1. ordered K1.5Rb0.5FCl [Pm]: PBE (remark: doubtful: the cell and its end members may not have kept one structure) ΔH_mix relative to Rb2FCl (Pma2) and K2FCl (Pma2) -8.640 meV/atom